DFT results

Calculations on a substitutional Al impurity at the Hf site (Al_Hf) in HfZrO₄ (HZO) (space group Pc) (net spin 2 μB at charge +1 and 1 μB at charge 0) with DFT (r2SCAN) (remark: the same atoms are lower as another defect; one charge would lose its carrier to a band; such values missed their lab check) yield an effective phonon energy (charge +1, along the +1/0 configuration coordinate) of 19 meV, a relaxation energy (charge 0, from the geometry of charge +1) of 1.12 eV, a Huang Rhys factor (charge 0, from the geometry of charge +1) of 29, an effective phonon energy (charge 0, along the +1/0 configuration coordinate) of 32 meV and an emission width at 0 K (electron capture at charge +1) of 0.50 eV.
With hybrid DFT (HSE06), we obtain for a vacant Ti site (Va_Ti) in antiferrodistortive STO (net spin 1 μB at charge -1 and 0 μB at charge -2, in a metastable form at charge -1) (remark: one charge is never the lowest (negative U); depends on the cell's size; may include a distortion of the host itself; such values missed their lab check) an effective phonon energy (charge -1, along the -1/-2 configuration coordinate) of 30 meV, a relaxation energy (charge -2, from the geometry of charge -1) of 1.74 eV, a Huang Rhys factor (charge -2, from the geometry of charge -1) of 45, an effective phonon energy (charge -2, along the -1/-2 configuration coordinate) of 34 meV and an emission width at 0 K (electron capture at charge -1) of 0.65 eV.
Calculations on a vacant La site (Va_La) in rhombohedral perovskite LAO (net spin 1 μB at charge -2 and 0 μB at charge -3) with DD-r2SCAN (remark: such values missed their lab check) yield an effective phonon energy (charge -2, along the -2/-3 configuration coordinate) of 23 meV, a relaxation energy (charge -3, from the geometry of charge -2) of 1.41 eV, a Huang Rhys factor (charge -3, from the geometry of charge -2) of 48, an effective phonon energy (charge -3, along the -2/-3 configuration coordinate) of 25 meV and an emission width at 0 K (electron capture at charge -2) of 0.53 eV.
Calculations on Pd on Ti's site in rutile TiO2 (space group P42/mnm) (net spin 1 μB at charge +1 and 0 μB at charge 0) with DD-r2SCAN (remark: the same atoms are lower as another defect; depends on the cell's size; such values missed their lab check) yield an effective phonon energy (charge +1, along the +1/0 configuration coordinate) of 29 meV, a relaxation energy (charge 0, from the geometry of charge +1) of 1.01 eV, a Huang Rhys factor (charge 0, from the geometry of charge +1) of 28, an effective phonon energy (charge 0, along the +1/0 configuration coordinate) of 30 meV and an emission width at 0 K (electron capture at charge +1) of 0.49 eV.
With DFT (r2SCAN), we obtain for F on As's site in zinc-blende GaAs (space group F-43m) (net spin 1 μB at charge +1 and 0 μB at charge 0) (remark: one charge is never the lowest (negative U); it has rearranged away from the named sites; one vibration describes it poorly; such values missed their lab check) an effective phonon energy (charge +1, along the +1/0 configuration coordinate) of 9 meV, a Huang Rhys factor (charge 0, from the geometry of charge +1) of 53 and an effective phonon energy (charge 0, along the +1/0 configuration coordinate) of 14 meV.
With HISS, we obtain for a substitutional Li impurity at the Zn site next to a substitutional N impurity at the O site (Li_Zn–N_O) in InGaZnO₄ (IGZO) (space group P2/m) (with its cations ordered, on the O site with 2 Ga + 2 Zn neighbours at a mean 2.03 Å, net spin 1 μB at charge +3 and 2 μB at charge +2, in a metastable form at charge +3) (remark: it has rearranged away from the named sites; one charge is never the lowest (negative U); such values missed their lab check) an effective phonon energy (charge +3, along the +3/+2 configuration coordinate) of 33 meV, a relaxation energy (charge +2, from the geometry of charge +3) of 1.71 eV, a Huang Rhys factor (charge +2, from the geometry of charge +3) of 44, an effective phonon energy (charge +2, along the +3/+2 configuration coordinate) of 36 meV and an emission width at 0 K (electron capture at charge +3) of 0.61 eV.
Calculations on a substitutional Li impurity at the Ga site next to a substitutional O impurity at the N site (Li_Ga–O_N) in hexagonal gallium nitride (net spin 2 μB at charge +1 and 1 μB at charge 0) with DFT (r2SCAN) (remark: one charge would lose its carrier to a band; such values missed their lab check) yield an effective phonon energy (charge +1, along the +1/0 configuration coordinate) of 23 meV, a relaxation energy (charge 0, from the geometry of charge +1) of 0.26 eV, a Huang Rhys factor (charge 0, from the geometry of charge +1) of 4.9 and an effective phonon energy (charge 0, along the +1/0 configuration coordinate) of 36 meV.
Calculations on a substitutional Ti impurity at the Hf site next to a Li interstitial (Ti_Hf–Liᵢ) in monoclinic hafnia (space group P2₁/c) (net spin 1 μB at charge +2 and 0 μB at charge +1) with hybrid DFT (HSE06) (remark: the same atoms are lower as another defect; such values missed their lab check) yield an effective phonon energy (charge +2, along the +2/+1 configuration coordinate) of 29 meV, a relaxation energy (charge +1, from the geometry of charge +2) of 1.25 eV, a Huang Rhys factor (charge +1, from the geometry of charge +2) of 35, an effective phonon energy (charge +1, along the +2/+1 configuration coordinate) of 31 meV and an emission width at 0 K (electron capture at charge +2) of 0.54 eV.
Calculations on an O interstitial (Oᵢ) in MgO (magnesium oxide) (space group Fm3̄m) (net spin 1 μB at charge +1 and 0 μB at charge 0) with hybrid DFT (HSE06) (remark: such values missed their lab check) yield an effective phonon energy (charge +1, along the +1/0 configuration coordinate) of 47 meV, a relaxation energy (charge 0, from the geometry of charge +1) of 1.44 eV, a Huang Rhys factor (charge 0, from the geometry of charge +1) of 20, an effective phonon energy (charge 0, along the +1/0 configuration coordinate) of 68 meV and an emission width at 0 K (electron capture at charge +1) of 0.73 eV.
With hybrid DFT (HSE06), we obtain for K on Ga's site in β-Ga2O3 (space group C2/m) (on the Ga site with 4 O neighbours at a mean 1.84 Å, net spin 4 μB at charge +2 and 3 μB at charge +1, in a metastable form at charge +1) (remark: the same atoms are lower as another defect; the spin is unsure; such values missed their lab check) an effective phonon energy (charge +2, along the +2/+1 configuration coordinate) of 31 meV, a relaxation energy (charge +1, from the geometry of charge +2) of 1.23 eV, a Huang Rhys factor (charge +1, from the geometry of charge +2) of 30, an effective phonon energy (charge +1, along the +2/+1 configuration coordinate) of 35 meV and an emission width at 0 K (electron capture at charge +2) of 0.54 eV.
With DD-r2SCAN, we obtain for Zn on Si's site in zinc-blende SiGe (space group F-43m) (an ordered alloy, net spin 1 μB at charge -1 and 0 μB at charge -2) (remark: such values missed their lab check) an effective phonon energy (charge -1, along the -1/-2 configuration coordinate) of 15 meV, a relaxation energy (charge -2, from the geometry of charge -1) of 0.12 eV, a Huang Rhys factor (charge -2, from the geometry of charge -1) of 5.5, an effective phonon energy (charge -2, along the -1/-2 configuration coordinate) of 22 meV and an emission width at 0 K (electron capture at charge -1) of 0.14 eV.
Calculations on a substitutional Mg impurity at the Zr site (Mg_Zr) in monoclinic zirconium dioxide (space group P2₁/c) (net spin 0 μB at charge 0 and 1 μB at charge -1) with hybrid DFT (HSE06) (remark: one charge is never the lowest (negative U); one vibration describes it poorly; such values missed their lab check) yield an effective phonon energy (charge 0, along the 0/-1 configuration coordinate) of 92 meV and an effective phonon energy (charge -1, along the 0/-1 configuration coordinate) of 36 meV.
With DFT (r2SCAN), we obtain for a substitutional C impurity at the Si site (C_Si) in β-silicon nitride (net spin 1 μB at charge +1 and 0 μB at charge 0) (remark: one vibration describes it poorly; one charge would lose its carrier to a band; such values missed their lab check) an effective phonon energy (charge +1, along the +1/0 configuration coordinate) of 39 meV, a Huang Rhys factor (charge 0, from the geometry of charge +1) of 20, an effective phonon energy (charge 0, along the +1/0 configuration coordinate) of 69 meV and an emission width at 0 K (electron capture at charge +1) of 0.45 eV.
Calculations on a substitutional Mg impurity at the Si site (Mg_Si) in 3C-silicon carbide (net spin 1 μB at charge -1 and 0 μB at charge -2) with DFT (r2SCAN) (remark: such values missed their lab check) yield an effective phonon energy (charge -1, along the -1/-2 configuration coordinate) of 60 meV, a relaxation energy (charge -2, from the geometry of charge -1) of 0.36 eV, a Huang Rhys factor (charge -2, from the geometry of charge -1) of 4.6 and an effective phonon energy (charge -2, along the -1/-2 configuration coordinate) of 69 meV.
With hybrid DFT (HSE06), we obtain for a substitutional Mg impurity at the In site (Mg_In) in c-indium(III) oxide (on the In site with 6 O neighbours at a mean 2.19 Å, net spin 2 μB at charge +1 and 1 μB at charge 0) (remark: the same atoms are lower as another defect; such values missed their lab check) an effective phonon energy (charge +1, along the +1/0 configuration coordinate) of 22 meV, a relaxation energy (charge 0, from the geometry of charge +1) of 1.22 eV, a Huang Rhys factor (charge 0, from the geometry of charge +1) of 38, an effective phonon energy (charge 0, along the +1/0 configuration coordinate) of 29 meV and an emission width at 0 K (electron capture at charge +1) of 0.48 eV.
Calculations on N on S's site in zinc-blende ZnS (space group F-43m) (net spin 0 μB at charge +1 and 1 μB at charge 0) with hybrid DFT (HSE06) (remark: it has rearranged away from the named sites; one vibration describes it poorly; such values missed their lab check) yield an effective phonon energy (charge +1, along the +1/0 configuration coordinate) of 45 meV, a Huang Rhys factor (charge 0, from the geometry of charge +1) of 110 and an effective phonon energy (charge 0, along the +1/0 configuration coordinate) of 29 meV.